DFT results

Formula, Functional, Result
CoPdO2 delafossite, r²SCAN, plasmonic quality −ε1/ε2 at 633 nm 0.00; reflectance at 633 nm 38 %; contrast of the reflectance between polarisations at 633 nm 7 points; mean ε2 of the transitions between bands from 800 to 2500 nm 6.1; mean absorption of a small sphere in water from 700 to 1350 nm 7.8 μm² per μm³; mean absorption of a small sphere in water from 400 to 700 nm 16.2 μm² per μm³
shandite Co3In2S2, r²SCAN, plasmonic quality −ε1/ε2 at 633 nm 0.00; reflectance at 633 nm 48 %; mean ε2 of the transitions between bands from 800 to 2500 nm 21.8; mean absorption of a small sphere in water from 700 to 1350 nm 3.9 μm² per μm³; mean absorption of a small sphere in water from 400 to 700 nm 13.8 μm² per μm³